Simulation summary

orthorhombic Cu5Au3Te (space group Cmcm), (010) surface plane | the study of adsorption in HSE06 (starting from r2SCAN's structures) | adsorption energy of H by HSE06: 0.31 eV | adsorption energy of CO by HSE06: 0.00 eV | adsorption energy of H less that of CO by HSE06: 0.31 eV
rhombohedral Ti2ON (space group R-3m), (10-14) surface plane | the study of adsorption in HSE06 (starting from r2SCAN's structures) | adsorption energy of H by HSE06: -0.41 eV
1T-MnO2 (space group P-3m1), (0001) surface plane, slab: large | the study of adsorption in HSE06 (starting from r2SCAN's structures) | adsorption energy of H by HSE06: -0.93 eV
beta-OsP4 (space group P-1), (111) surface plane | the study of adsorption in HSE06 (starting from r2SCAN's structures) | adsorption energy of H by HSE06: -0.84 eV
tetragonal CuAg5 (space group P4/nmm), (001) surface plane | the study of adsorption in HSE06 (starting from r2SCAN's structures) (remark: on one of two sides that nearly tie) | adsorption energy of H by HSE06: 0.25 eV | adsorption energy of CO by HSE06: -0.13 eV | adsorption energy of H less that of CO by HSE06: 0.37 eV
hexagonal TiMo2In2C2 (space group P63/mmc), (0001) surface plane | the study of adsorption in HSE06 (starting from r2SCAN's structures) | adsorption energy of H by HSE06: 0.03 eV
tetragonal Sc2Hf3CN4 (space group I4/mmm), (001) surface plane | the study of adsorption in HSE06 (starting from r2SCAN's structures) | adsorption energy of H by HSE06: 0.35 eV
monoclinic LiCu3ZnSi2S7 (space group Cc), (010) surface plane, slab: large | the study of adsorption in HSE06 (starting from r2SCAN's structures) (remark: at this coverage) | adsorption energy of H by HSE06: -0.07 eV